First-principles data

[transition-state theory on HSE06-D3(BJ)//r2SCAN+rVV10] a-SiO2 with an OH site density of 4.1 sites/nm², reaction [C2H3O2]* + Hf(MeCp)2Me2 → Me* + [C2H3O2]Hf(MeCp)2Me (Hf(MeCp)2Me2 = dimethylbis(methylcyclopentadienyl)hafnium) at a full inhibitor layer of acetic acid (bound by AcOH + OH* → C2H3O2* + H2O; 3.4 per nm²), less one molecule per cell,, 10 Pa gas pressure, 1.45 nm² cell (remark: not checked against measurements; from a constrained structure, not a true saddle; one patch of a glass that a learned potential made; the slab has a lower form; with estimated vibrations): log10(net TOF / s⁻¹) at 150 °C, without competing reactions = -10.1, log10(net TOF / s⁻¹) at 250 °C, without competing reactions = -8.8, log10(net TOF / s⁻¹) at 350 °C, without competing reactions = -7.9
[transition-state theory on optB88-vdW//r2SCAN+rVV10] clean TiN (100) facet, reaction EtSH → SEt* + H* (by S-H scission, on the surface's metal atoms; EtSH = ethanethiol), 10 Pa gas pressure, 1.16 nm² cell (remark: r2SCAN+rVV10 missed its lab check on sticking probabilities; a structure isn't fully relaxed; assumes that the H is carried off): log10(net TOF / s⁻¹) at 150 °C, without competing reactions = 3.7, log10(net TOF / s⁻¹) at 250 °C, without competing reactions = 3.1, log10(net TOF / s⁻¹) at 350 °C, without competing reactions = 2.8, log10(net TOF / s⁻¹) at 450 °C, without competing reactions = 2.6
[transition-state theory on rev-vdW-DF2//r2SCAN+rVV10] Mo (110), bare, reaction C2H5S* + H2 → C2H6S + H* at a full inhibitor layer of diethyl sulfide (bound by Et2S → C2H5S* + C2H5*; 2.6 per nm²), 10 Pa gas pressure, 1.54 nm² cell (remark: r2SCAN+rVV10 missed its lab check on layers' densities and losses; the loss may only thin the layer; the reference surface relaxed to a lower form; the saddle may be that of another motion): log10(net TOF / s⁻¹) at 150 °C, without competing reactions = -17.3, log10(net TOF / s⁻¹) at 250 °C, without competing reactions = -10.9, log10(net TOF / s⁻¹) at 350 °C, without competing reactions = -7.8, log10(net TOF / s⁻¹) at 450 °C, without competing reactions = -5.8
[transition-state theory on HSE06-D3(BJ)//r2SCAN+rVV10] a-Si3N4 with 4.3 NH2/nm² and 4.3 NH/nm², reaction [C2H2N3]* + HfCl4 → Cl* + [C2H2N3]HfCl3 at a full inhibitor layer of 1,2,4-triazole (bound by triazole + NH2* → C2H2N3* + NH3; 3.4 per nm²), 10 Pa gas pressure, 1.16 nm² cell (remark: not checked against measurements; its edge-sharing tetrahedra may be unusually reactive; one patch of a glass that a learned potential made; the slab has a lower form; with estimated vibrations): log10(net TOF / s⁻¹) at 150 °C, without competing reactions = -14.3, log10(net TOF / s⁻¹) at 250 °C, without competing reactions = -9.2, log10(net TOF / s⁻¹) at 350 °C, without competing reactions = -6.8
[transition-state theory on optB88-vdW//r2SCAN+rVV10] bare Ru(0001), reaction HfCp(NMe2)3 → C11H22HfN3* + H* (by C-H scission; HfCp(NMe2)3 = (cyclopentadienyl)tris(dimethylamido)hafnium) at a full inhibitor layer of methanethiol (bound by MeSH → CH3S* + ½ H2; 6.3 per nm²), 1.57 nm² cell, gas at 10 Pa (remark: not checked against measurements; a product has no bond to the surface, and might desorb; an unconfirmed saddle; assumes that the H is carried off; the inhibitors move aside, over an unknown barrier; with estimated vibrations): log10(net TOF / s⁻¹) at 150 °C, without competing reactions = -19.2, log10(net TOF / s⁻¹) at 250 °C, without competing reactions = -16.9, log10(net TOF / s⁻¹) at 350 °C, without competing reactions = -15.2
[transition-state theory on r2SCAN+rVV10] a-Al2O3 with an OH site density of 7.2 sites/nm², reaction O-H* + MoO2Cl2 → O-MoO2Cl* + HCl at a full inhibitor layer of hexanethiol (bound by HexSH + OH* → C6H13S* + H2O; 4.5 per nm²), less one molecule per cell,, 10 Pa gas pressure, 1.11 nm² cell (remark: not checked against measurements; from a constrained structure, not a true saddle; one patch of a glass that a learned potential made; the separated products may be too high; the slab has a lower form; with estimated vibrations): log10(net TOF / s⁻¹) at 250 °C, without competing reactions = -4.8, log10(net TOF / s⁻¹) at 400 °C, without competing reactions = -3.8, log10(net TOF / s⁻¹) at 550 °C, without competing reactions = -3.1
[transition-state theory on r2SCAN+rVV10] a-HfO2 with an OH site density of 6.7 sites/nm², reaction O-H* + SnCl4 → O-SnCl3* + HCl, 10 Pa gas pressure, 1.19 nm² cell (remark: this method missed its lab check on sticking probabilities; a lower path may exist; one patch of a glass that a learned potential made; the saddle may be that of another motion): log10(net TOF / s⁻¹) at 150 °C, without competing reactions = -3.3, log10(net TOF / s⁻¹) at 250 °C, without competing reactions = 0.0, log10(net TOF / s⁻¹) at 350 °C, without competing reactions = 2.2, log10(net TOF / s⁻¹) at 450 °C, without competing reactions = 3.6
[transition-state theory on r2SCAN+rVV10] W (110), bare, reaction Ta(NtBu)(NMe2)3 → Ta(NtBu)(NMe2)2* + NMe2* (Ta(NtBu)(NMe2)3 = (tert-butylimido)tris(dimethylamido)tantalum), 10 Pa gas pressure, 1.13 nm² cell (remark: this method missed its lab check on sticking probabilities; the product can fall back, so it assumes a further step that takes 1 s): log10(net TOF / s⁻¹) at 150 °C, without competing reactions = 4.1, log10(net TOF / s⁻¹) at 250 °C, without competing reactions = 3.9, log10(net TOF / s⁻¹) at 350 °C, without competing reactions = 3.6, log10(net TOF / s⁻¹) at 450 °C, without competing reactions = 3.3
[transition-state theory on optB88-vdW//r2SCAN+rVV10] a-Ta2O5 with an OH site density of 4.7 sites/nm², reaction O-H* + MoCl5 → O-MoCl4* + HCl at a full inhibitor layer of aniline (bound by aniline + OH* → C6H6N* + H2O; 3.9 per nm²), less one molecule per cell,, 10 Pa gas pressure, 1.27 nm² cell (remark: not checked against measurements; one patch of a glass that a learned potential made; the adsorbed precursor is ionized, so this holds only at about one per cell; the slab has a lower form; with estimated vibrations): log10(net TOF / s⁻¹) at 250 °C, without competing reactions = 2.0, log10(net TOF / s⁻¹) at 400 °C, without competing reactions = 1.4, log10(net TOF / s⁻¹) at 550 °C, without competing reactions = 1.1
[transition-state theory on r2SCAN+rVV10] bare Cu(111), reaction Hf(MeCp)2Me(OMe) → Hf(MeCp)2(OMe)* + Me* (Hf(MeCp)2Me(OMe) = methoxo(methyl)bis(methylcyclopentadienyl)hafnium) at a full inhibitor layer of acetylacetone (enol) (bound by Hacac → C5H7O2* + ½ H2; 2.7 per nm²), less one molecule per cell,, 1.48 nm² cell, gas at 10 Pa (remark: not checked against measurements; a lower path may exist; from a constrained structure, not a true saddle; the inhibitors move aside, over an unknown barrier; the product can fall back, so it assumes a further step that takes 1 s; with estimated vibrations): log10(net TOF / s⁻¹) at 150 °C, without competing reactions = -8.5, log10(net TOF / s⁻¹) at 250 °C, without competing reactions = -9.8, log10(net TOF / s⁻¹) at 350 °C, without competing reactions = -10.7